{"compound": "SrCaSi (110) surface", "space_group": "F-43m", "system": "film thickness 12.9 Å", "method": "HSE12s", "CBM depth below vacuum [eV]": 2.72}
{"compound": "copper(II) tetracyanoborate", "space_group": "C2/m", "system": "free-standing 2D crystal, 2-layer stack", "method": "PBEsol+D3", "net magnetization [Bohr magnetons per atom]": 0.05}
{"compound": "Rh5Pt", "space_group": "P4/mmm", "method": "PBEsol", "D(E) averaged from about 0.2 eV below to about 0.2 eV above E_F [states/eV per atom]": 1.403}
{"compound": "Ta2Ti3C5", "space_group": "Immm", "system": "(010) surface, 8.7 Å film", "method": "HSE06", "D(E) averaged from about 0.2 eV below to about 0.2 eV above E_F [states/eV per atom]": 0.196}
{"compound": "CaMgYZn (110) surface", "space_group": "P4mm", "system": "film thickness 12.6 Å", "method": "SCAN+rVV10", "D(E) averaged from about 0.2 eV below to about 0.2 eV above E_F [states/eV per atom]": 0.922}
{"compound": "Sr2Pt4Al3Si", "space_group": "C222", "system": "neutral Si on the Al site (SiAl) (4-fold site), relative to the pure elements, supercell of 30 atoms", "method": "HSE06", "remark": "doubtful: it includes the strain energy of another functional's geometry", "defect formation enthalpy ΔH_f [eV]": 0.29}
{"compound": "Sr2CuNi3Sb4", "space_group": "C222", "system": "Ag substituting for Ni (5-fold site), 1 in 9", "method": "LDA", "remark": "doubtful: it includes the strain energy of another functional's geometry", "substitutional energy [eV]": 0.53}
{"compound": "Hf3IrAu2Al3 (10-10) surface", "space_group": "P-62m", "system": "film thickness 5.8 Å", "method": "HISS", "calculated band-gap energy [eV]": 0.00}
{"compound": "Ba2Au3Ga4Ge", "space_group": "P-4m2", "system": "neutral vacant Au site (VAu) (4-fold site), relative to the pure elements, supercell of 30 atoms", "method": "r2SCAN", "defect formation enthalpy ΔH_f [eV]": 0.81}
{"compound": "silver thioarsenate (100) surface", "space_group": "Pmn21", "system": "film thickness 3.9 Å", "method": "BLYP+D3", "calculated E_g (direct) [eV]": 1.418}
{"compound": "Sc2ZrGa2 (101) surface", "space_group": "P4/mbm", "system": "film thickness 12.3 Å", "method": "HISS", "remark": "doubtful: the cells may differ in a second way, such as a distortion that only some of them made, so their differences needn't come from the stated change", "D(E) averaged from about 0.2 eV below to about 0.2 eV above E_F [states/eV per atom]": 0.693}
{"compound": "Hf3Mo2Pd", "space_group": "Cmmm", "system": "(010) surface, 20.6 Å film", "method": "PBEsol", "D(E) averaged from about 0.2 eV below to about 0.2 eV above E_F [states/eV per atom]": 1.018}